Calculations on BaNiAs2 (Cmcm) with HSE06 yield a mean atomic volume of 21.4 Å³ per atom.

With LDA, we obtain for ZnCu₂GeSe₄ (I4̄, tetragonal) an enthalpy of formation of -0.34 eV/atom.

Calculations on Na2HfBr6 (C2/m) with PBEsol (remark: without LO-TO splitting) yield a highest phonon wavenumber at q = 0 (without LO–TO splitting) of 198 1/cm.

With PBEsol, we obtain for GaAu₂Sr (C2/m, monoclinic) (cell parameters taken from SrCu₂Ga) (remark: without LO-TO splitting) a highest phonon wavenumber at q = 0 (without LO–TO splitting) of 229 1/cm.

With rev-vdW-DF2, we obtain for Sn₃TiSe₈ (P2/m, monoclinic) (+1.2% uniaxial deformation along [100]) a density of electronic states g(E) within roughly 0.4 eV on either side of the Fermi level of 0.338 states/eV per atom, a strain energy of 0.920 meV per atom and an applied uniaxial stress (σ > 0 for tension) of 0.967 GPa.

Calculations on Al₃InSb₄ (P3m1, trigonal) with PBEsol+D3(BJ) yield a theoretical lowest direct bandgap of 0.572 eV.

Calculations on Al₃VZr₂ (R3̄m, rhombohedral) (-2.4% uniaxial deformation along [0001]) with PBEsol yield a mean atomic volume of 17.1 Å³ per atom.

Calculations on Al₂O₃ (C2/m, monoclinic) with PBEsol yield a lowest zone-center optical phonon frequency (negative if imaginary) of 63.87 1/cm, an average ε_∞ of 3.278 and a n_avg (long-wavelength limit, mean over directions) of 1.810. In the lab, Al2O3 (R-3c) shows an electronic permittivity of 3.1 (single crystal, 300 K). In the lab, Al2O3 (phase not stated) shows a refractive index of 1.77 (at 589 nm).

With HSE06, we obtain for CuLaSi (P6₃/mmc, hexagonal) (remark: without LO-TO splitting) a highest phonon wavenumber at q = 0 (without LO–TO splitting) of 275 1/cm.

With HSE12, we obtain for CoYLa (Immm, orthorhombic) a lowest zone-center optical phonon frequency (negative if imaginary) of 46.80 1/cm.

With PBEsol, we obtain for AlNb₂N (P6₃/mmc, hexagonal) a density of electronic states g(E) within roughly 0.2 eV on either side of the Fermi level of 0.286 states/eV per atom, a G_VRH of 118.5 GPa, a Young's modulus (Voigt–Reuss–Hill average) of 298.4 GPa, a single-crystal elastic constant C11 of 331.1 GPa, a single-crystal elastic constant C12 of 136.4 GPa and a single-crystal elastic constant C13 of 143.1 GPa.

Calculations on CaBa₃Te₄ (P4/mmm, tetragonal) with mTASK yield a theoretical E_g of 3.28 eV.